Calculated properties

r2SCAN+rVV10 predicts that ScGeS₃ [R3̄, No. 148] has a volume per atom of 21.7 Å3/atom.

r2SCAN+rVV10 gives Y₂TiO₇ [P2₁/m, No. 11] (remark: the magnetic order is undecided) a magnetic moment of 0.10 μB per atom.

LDA gives Ta2Ni3CuGa2 [Pn-3m] (compare: mixture) a volume in the local-density approximation of 12.67 Å3/atom and a LDA-calculated formation enthalpy ΔHf at 0 K of -0.297 eV per atom.

r²SCAN gives the Ti₇Hf (0001) surface [P6̄m2, No. 187] a γ_surf of 2.12 J/m².

r²SCAN predicts that TaIn₂O₅ [Pc, No. 7] has a magnetic moment of 0.00 μB per atom.

PBEsol+DMFT at 600 K predicts that Ba5Ru2O9(O2) [C2/c] has a DMFT fractional weight of one magnetic ion species in the states at the poorer gap edge of 47 %.

r²SCAN gives Ga₂RhFe [I4/mmm, No. 139] a density of 9.31 g/cm3, a decomposition energy ΔEd (compound minus competing phases) of 108 meV/atom, an E_coh per atom of 4.30 eV per atom and a D(EF) of 0.28 per eV per atom.

r²SCAN predicts that CrBi₂SbS₆ [P2₁/m, No. 11] has a volume per atom of 24.2 Å3/atom.